Simulation summary

r2SCAN+rVV10 gives a shorted capacitor of polar (Pca21) Hf0.5Zr0.5O2 (001) between Ti-ended TiN(111) electrodes (8 cation planes thick, ordered alloy, rock-salt TiN strained to fit the film, abrupt single-domain model, polarization counted from cubic fluorite, polarized from bottom to top, with one O vacancy between cation planes 7 and 8 from the bottom, on a site that is fourfold in the bulk, one per 79 Å², neutral cell, planes counted from the interface that the polarization points away from) (remark: not checked against measurements; the film became distorted at an interface) a band shift due to the defect at cation plane 7, relative to EF of 0.26 eV and a band shift due to the defect at cation plane 8, relative to EF of 0.22 eV.
r2SCAN+rVV10 predicts that a short-circuited Ir(110)/Hf₀.₅Zr₀.₅O₂(001)/Ir(110) capacitor with a polar Pca2_1 film (8 cation planes thick, ordered alloy, fcc Ir strained to fit the film, abrupt single-domain model, polarization counted from cubic fluorite, polarized from bottom to top, with one O moved from the film's outermost layer into the electrode at the top interface, one per 79 Å², neutral cell, planes counted from the interface that the polarization points away from) (remark: not checked against measurements; an electrode reconstructed; the defect is spread over several sites) has a band shift due to the defect at cation plane 7, relative to EF of -0.09 eV and a band shift due to the defect at cation plane 8, relative to EF of -0.05 eV.
r2SCAN+rVV10 gives a shorted capacitor of polar (Pca21) Hf0.5Zr0.5O2 (001) between Mo(110) electrodes (8 cation planes thick, ordered alloy, bcc Mo strained to fit the film, abrupt single-domain model, polarization counted from cubic fluorite, polarized from bottom to top, with one O vacancy between cation planes 5 and 6 from the bottom, on a site that is fourfold in the bulk, one per 79 Å², neutral cell, planes counted from the interface that the polarization points away from) (remark: not checked against measurements) a band shift due to the defect at cation plane 7, relative to EF of 0.01 eV and a band shift due to the defect at cation plane 8, relative to EF of 0.01 eV.